{"formula": "Na2Sc2As2O", "sg": "#139", "case": "+3.6% [001] uniaxial strain", "xc": "SevenNet-l3i5 (machine-learned potential)", "strain energy [meV per atom]": 5.017, "uniaxial stress (tension positive) [GPa]": 1.978}